Formula & Symmetry & Method & Theoretical smallest direct gap [eV] \\
\hline
BaCaHf$_2$O$_6$ & I4mm, No. 107 & mBJ & 5.128 \\
LuSc$_3$Ga$_2$Al$_2$O$_{12}$ & R3, No. 146 & DFT (PBEsol) & 4.340 \\
In2GaAlP4 & P-4m2 & GW (G₀W₀@PBE) & 1.970 \\
GeSi3 & P21/m & HSE03 & 0.720 \\